Computed values

According to LAK on r2SCAN geometries, an O atom (bonded to 2 In and 1 Ga at 1.82 to 2.17 Å) in low-density a-InGaZnO4 model with ρ = 5.24 g·cm⁻³ (sample 2, generated by quenching, no defect introduced) (remark: such values missed their lab check; a learned potential made the glass) has a nuclear quadrupole coupling constant C_Q of ¹⁷O of 4.94 MHz.